Task: estimate the DFT-r2SCAN result for the (100) surface of VFePt2 (space group Pmmn) (4.3 Å thick layer) (remark: doubtful).
Answer: net magnetic moment μ 0.33 μB/atom

Task: estimate the DFT-PBEsol result for the (001) surface of CaZnO2 (space group Pnma) (16.0 Å thick layer).
Answer: EA 4.62 eV